DFT results

1. Ni3Co4Cu (space group P-4m2): PET-OMat-S (machine-learned potential) V/N 11 Å³/atom
2. Au4Li12SO11 (space group Amm2): PBEsol maximum distance from Au to its first-shell neighbors 2.236 Å